Calculated properties

Task: estimate the hybrid DFT (HSE06) result for Ti$_{2}$Nb$_{2}$WRu$_{3}$ (P4mm, tetragonal).
Answer: heat of formation -0.54 eV per atom

Task: estimate the PET-OMat-S (machine-learned potential) result for Cd2Pb2SSe2Te (Amm2).
Answer: heat of formation -0.43 eV per atom

Task: estimate the RPA@r2SCAN result for V$_{3}$SnGe$_{5}$ (C2, monoclinic).
Answer: heat of formation -0.10 eV per atom

Task: estimate the MS0 result for Zr$_{3}$TiSb$_{2}$As$_{2}$ (P$\bar{6}$m2, hexagonal) (P3m1 ordering, 15% unlike pairs) (remark: doubtful: it includes the strain energy of another functional's geometry).
Answer: heat of formation -0.99 eV per atom